1. IrRh2Ni2Al5 [P4/mmm], (110) surface, 8.3 Å film: r2SCAN work function 4.84 eV
2. SbSe2 [P-3m1], sheet, 1 layer: rVV10 work function 5.57 eV
3. SrMg3Cu intermetallic [No. 11], (001) surface, 13.7 Å film: HISS work function 3.63 eV
4. hafnium zirconium nitride Hf2ZrN [No. 65], (100) surface, 4.8 Å film: PBEsol work function 3.86 eV
5. barium magnesium silver germanide BaMgAgGe2 [No. 119], (100) surface, 9.0 Å film: HSE06 work function 3.32 eV
6. lanthanum yttrium tin oxide La2Y4Sn3O2 [No. 139], (101) surface, 4.6 Å film: r2SCAN work function 2.68 eV
7. CoNi2 intermetallic, thin film exposing the (001) face, about 10 Å thick, with Ru for the outermost Ni: r2SCAN work function 4.92 eV
8. (11-20)-oriented InTi4GeN2 surface [No. 187], 7.6 Å film: HSE06 work function 3.48 eV
9. Pd8AuZn2 intermetallic [No. 12], (001) surface, 17.8 Å film: PBEsol work function 4.75 eV
10. AgBrCl [No. 8], isolated sheet, 1 layer: rVV10 (remark: doubtful) work function 6.44 eV
11. (001)-oriented La4GeSb surface [No. 11], 8.6 Å film: LDA work function 3.79 eV
12. MgV2Rh3 [P4/mmm], (110) surface, 8.0 Å film: HSE06 work function 4.51 eV
13. TaNbWMo [P4mm], (110) surface, 4.5 Å film: HSE06 work function 4.59 eV
14. MoCo3Al2 intermetallic [No. 123], (110) surface, 9.7 Å film: PBEsol work function 4.77 eV
15. CaCoNi2Ga4 [R-3m], (11-20) surface, 10.0 Å film: AM05 work function 3.93 eV
16. CaPtPdGa5 intermetallic [No. 44], (010) surface, 11.0 Å film: PBEsol work function 4.10 eV
17. SrPdIn intermetallic [No. 62], (001) surface, 12.7 Å film: PBEsol work function 2.70 eV
18. iridium nickel germanide IrNiGe2 [No. 26], (010) surface, 11.9 Å film: PBEsol work function 4.86 eV
19. CoPd2 [C2/m], (100) surface, 4.8 Å film: PBEsol work function 4.92 eV
20. ScRh4 intermetallic [No. 87], (110) surface, 12.9 Å film: rev-vdW-DF2 work function 5.03 eV
21. SrIr4Ga2Ge4 [I-42m], (001) surface, 13.4 Å film: HISS work function 4.86 eV
22. Pt2Pd3Cu [P4/mmm], (110) surface, 7.8 Å film: r2SCAN work function 5.20 eV
23. CrRuIrGa intermetallic [No. 216], (110) surface, 6.3 Å film: PBEsol+SOC (remark: not the ground state) work function 4.80 eV
24. W5Mo intermetallic [No. 12], (110) surface, 12.0 Å film: vdW-DF2 work function 4.45 eV
25. (11-20)-oriented TaHfSi2C4 surface [No. 156], 4.9 Å film: rMS-RPBEl work function 3.58 eV
26. V4MoIr5 intermetallic [No. 123], (101) surface, 10.8 Å film: r2SCAN+SOC work function 4.44 eV
27. Ag4Al3 intermetallic [No. 160], (11-20) surface, 7.3 Å film: PBEsol work function 4.32 eV
28. La5Ag4Al intermetallic [No. 123], (110) surface, 10.6 Å film: LDA work function 3.10 eV
29. PtSbAs [P213], (001) surface, 9.3 Å film: rMS-RPBEl work function 4.84 eV
30. (10-10)-oriented MgZn2-type Cd2Yb surface, 15.4 Å film: r2SCAN work function 3.28 eV
31. IrCo intermetallic [No. 141], (001) surface, 3.7 Å film: rVV10 work function 5.49 eV
32. calcium rhodium nitride CaRhN [No. 123], (110) surface, 12.6 Å film: PBEsol work function 3.49 eV